{"compound": "(11-20)-oriented Al2 As5 Ga2 In1 surface", "space_group": "R3m, rhombohedral", "system": "4.1 Å thin film", "method": "GGA-PBE", "ionization potential [eV]": 5.3}
{"compound": "(0 1 0)-oriented Pb4 S3 Sn1 Te2 surface", "space_group": "I4mm, tetragonal", "system": "6.2 Å thin film", "method": "r²SCAN", "ionization potential [eV]": 3.9}
{"compound": "(1 1 0)-oriented zinc-blende aluminum phosphide surface", "space_group": "F-43m, cubic", "system": "7.7 Å thin film", "method": "GGA-PBE", "ionization potential [eV]": 5.8}
{"compound": "(1 1 0)-oriented Al1 In1 N2 surface", "space_group": "I-42d, tetragonal", "system": "8.3 Å thin film", "method": "LDA", "ionization potential [eV]": 5.6}
{"compound": "(11-20)-oriented Ge3 Si2 Sn1 surface", "space_group": "P3m1, trigonal", "system": "d_slab = 8.0 Å, hydrogen termination", "method": "r²SCAN", "ionization potential [eV]": 4.7}
{"compound": "(11-20)-oriented C2 Cs2 Pt1 surface", "space_group": "P-3m1, trigonal", "system": "8.6 Å thin film", "method": "r²SCAN", "ionization potential [eV]": 2.1}
{"compound": "InS", "space_group": "R3m", "system": "sheet, 4 layers", "method": "LDA", "ionization potential [eV]": 6.1}
{"compound": "germanium carbide (GeC)", "system": "free-standing 2D crystal", "method": "GGA-PBEsol", "ionization potential [eV]": 4.9}
{"compound": "(11-20)-oriented C1 In2 S1 surface", "space_group": "P3m1, trigonal", "system": "7.6 Å thin film", "method": "HSE03", "ionization potential [eV]": 5.2}
{"compound": "lithium calcium germanate (Li2CaGeO4)", "space_group": "I-42m, tetragonal", "system": "(1 0 0) face, 5.1 Å thin film", "method": "HSE06@PBE", "ionization potential [eV]": 8.3}
{"compound": "Bi1 S3 Sb1", "system": "free-standing 2D crystal", "method": "PBE+D3(BJ)", "remark": "doubtful", "ionization potential [eV]": 5.7}
{"compound": "(10-10)-oriented Al1 In1 O3 surface", "space_group": "P6_3/mmc, hexagonal", "system": "11.3 Å thin film", "method": "LDA", "ionization potential [eV]": 5.9}
{"compound": "GaAl4Sb5", "space_group": "Imm2", "system": "(100) surface, 8.7 Å film", "method": "HSE06+D3(BJ)", "ionization potential [eV]": 5.2}
{"compound": "antimony selenide (Sb2Se3)", "system": "free-standing 2D crystal", "method": "HSE06+D3(BJ)", "ionization potential [eV]": 5.7}
{"compound": "(0 1 0)-oriented Cu1 F4 Na2 surface", "space_group": "P2_1/c, monoclinic", "system": "9.2 Å thin film", "method": "GGA-PBEsol", "ionization potential [eV]": 5.4}
{"compound": "Al1 Cl4 Cr3 O4", "system": "free-standing 2D crystal", "method": "GGA-PBE", "remark": "doubtful", "ionization potential [eV]": 5.8}